DFT results

Compound; Space group; Method; Remark; E_form [eV/atom]
monoclinic Sb4As2TeS3; Cm; LDA; doubtful: it includes the strain energy of another functional's geometry; -0.18